First-principles data

crystal & symmetry & system & method & remark & result \\
\hline
3C-carborundum(110) & F$\bar{4}$3m, no. 216 & d$_{slab}$ = 7.7 Å, hydrogen termination & revPBE & doubtful: it includes the strain energy of another functional's geometry & surface energy relative to the bulk and H2 molecules -0.105 J/m² \\
cubic YHfNi$_{4}$ intermetallic & F$\bar{4}$3m, no. 216 & - & DFT (PBEsol) & - & formation energy -0.4 eV per atom \\
TiWGe2Si2 & F222 & - & DFT (PBEsol) & - & lowest optical phonon at the zone centre (negative if imaginary) 113.6 cm⁻¹ \\
Fe2CoPt3Ni2 & Fmm2 & - & DFT (PBEsol) & - & volume 13 Å³ per atom \\
InGaSe2 & P63mc & sheet, 3 layers & rSCAN & doubtful & electron affinity 4.3 eV \\
MgZn3O4 & P3m1 & - & r2SCAN meta-GGA & - & lattice constant a 3.247 Å; lattice constant c 10.35 Å \\
MnNiTi2O6 & R3 & - & rigid-ion Morse (force field) & not the ground state & volume 10 Å³ per atom \\
cubic Sc$_{2}$ZnAl intermetallic & Fm$\bar{3}$m, no. 225 & (110) slab, 9.4 Å thick film & BLYP & - & work function 2.9 eV \\
monoclinic FePtSi$_{2}$ (iron platinum silicide) & P2$_{1}$, no. 4 & (001) slab, 14.0 Å thick film & revPBE & doubtful: it includes the strain energy of another functional's geometry & surface energy 1.4 J/m² \\
MgZnO2 & P4/mmm & neutral F interstitial, 32-atom cell & r2SCAN meta-GGA & - & net spin moment of the cell 1 μB; largest spin moment on one atom 0.624 μB \\
rhombohedral Li$_{2}$NbSbO$_{6}$ & R$\bar{3}$, no. 148 & neutral vacancy on the antimony sublattice (V$_{Sb}$), supercell size: 40 atoms, reference: pure elements & vdW-DF2 & doubtful: it includes the strain energy of another functional's geometry & formation energy 8.7 eV \\
cubic SnSi$_{3}$C$_{4}$ & P$\bar{4}$3m, no. 215 & gallium replacing silicon (Ga$_{Si}$), 1/12 substitution & DFT (PBEsol) & - & theoretical widest gap near the Fermi level 1.417 eV; theoretical gap between filled and empty levels 0.000 eV \\
trigonal AlWCN & P3m1, no. 156 & neutral vacancy on the tungsten sublattice (V$_{W}$), 36-atom simulation cell & DFT (PBE) & - & mean outward shift of the defect site's first shell of neighbours 0.073 Å; largest shift of a host atom 0.198 Å \\
orthorhombic In$_{2}$Al$_{3}$P$_{4}$As(100) & Imm2, no. 44 & 8.0 Å thick film & PET-OMat-S (machine-learned potential) & - & surface energy 0.7 J/m² \\
muriate of potash & - & (110) surface slab, ≈9 Å thick, K → Rb substitution at the outermost K sites & r2SCAN meta-GGA & - & electron affinity 0.8 eV \\
tetragonal tungstia(100) & P4/ncc, no. 130 & 10.7 Å thick film & PET-OMAD-S (machine-learned potential) & - & surface energy 0.9 J/m² \\
zinc blende SiGe(110) & - & d$_{slab}$ = 9.9 Å, hydrogen termination & HSE06@PBE & - & ionization potential 4.9 eV \\
orthorhombic ditantalum pentoxide(010) & Cmmm, no. 65 & 6.5 Å thick film & DFT (PBEsol) & - & ionization potential 5.6 eV \\
Al2GaInSb4 & Cm, no. 8 & (010) slab, film 11.0 angstroms in thickness & HSE06 hybrid DFT & - & electron affinity 4.0 eV \\
trigonal HfMoC$_{2}$ (hafnium molybdenum carbide) & P$\bar{3}$m1, no. 164 & zirconium replacing hafnium (Zr$_{Hf}$), 1/9 substitution & DFT (PBE) & - & lattice constant a 3.156 Å; lattice constant c 5.549 Å; mean distance from the doped site to its 6 nearest neighbours 2.354 Å; change in volume per atom 0.181 % \\
monoclinic Mg$_{2}$CdZnO$_{4}$ (magnesium cadmium zinc oxide) & Cm, no. 8 & neutral magnesium on the cadmium site (Mg$_{Cd}$), supercell size: 32 atoms, reference: pure elements & r2SCAN meta-GGA & doubtful & formation energy -3.5 eV \\
YIn2AlN4 & Pmm2 & - & DFT (PBE) & doubtful: the gap is so narrow that the bands may be crossed or inverted & theoretical band gap 0.1 eV \\
trigonal NbMo$_{2}$ intermetallic & P$\bar{3}$m1, no. 164 & - & MACE-MPA-0 (machine-learned potential) & - & volume 16 Å³ per atom \\
tetragonal Ba$_{2}$HfO$_{4}$ (barium hafnium oxide) & I4/mmm, no. 139 & (001) slab, 20.4 Å thick film & DFT (PBE) & - & surface energy 0.5 J/m² \\
orthorhombic Ru$_{2}$Ir intermetallic & Immm, no. 71 & - & DFT (PBE) & - & formation energy 0.0 eV per atom \\
rhombohedral chromic bromide & - & two-dimensional crystal, 2-layer & rev-vdW-DF2 & - & electron affinity 4.9 eV \\
ScNbSi2 & Pmn21 & - & PET-OMat-S+D3(BJ) (machine-learned potential) & - & volume 16 Å³ per atom \\
monoclinic hafnium germanate & P2/c, no. 13 & - & DFT (PBE) & - & mean distance from Ge to its 6 nearest neighbours 1.947 Å \\
triclinic As$_{4}$Sb$_{4}$Se$_{5}$STe$_{6}$ & P$\bar{1}$, no. 2 & - & PET-OMat-S+D3(BJ) (machine-learned potential) & - & formation energy -0.1 eV per atom \\
Sc2AlN3 & Immm & - & DFT (PBEsol) & - & volume 10 Å³ per atom \\
monoclinic Sn$_{2}$Ge$_{3}$ (tin germanide) & Cm, no. 8 & aluminum replacing germanium (Al$_{Ge}$) (site 6 of 6), 1/18 substitution & DFT-LDA & doubtful: it includes the strain energy of another functional's geometry & substitution energy 0.2 eV \\
Cu3Sb & - & (100) film, about 9 Å thick, with Ag for the outermost Cu & DFT (PBE) & - & mean distance to the nearest neighbour 2.693 Å; height between the outermost atoms 7.332 Å; distance from a replaced site to the nearest atom of the rest of the film 2.754 Å \\